{"compound": "RhRu2", "space_group": "C2/c, #15", "method": "DFT (r2SCAN)", "mean distance between the rhodium site and the 12 closest atoms [angstrom]": 2.677}
{"compound": "Al5CuRh2", "space_group": "Pm, #6", "method": "DFT (r2SCAN)", "mean distance between the rhodium site and the 12 closest atoms [angstrom]": 2.716}
{"compound": "RhPt5", "space_group": "C2/m", "method": "DFT (r2SCAN)", "mean distance between the rhodium site and the 12 closest atoms [angstrom]": 2.754}
{"compound": "Cu2Rh", "space_group": "C2/m, #12", "method": "DFT (PBEsol)", "mean distance between the rhodium site and the 12 closest atoms [angstrom]": 2.588}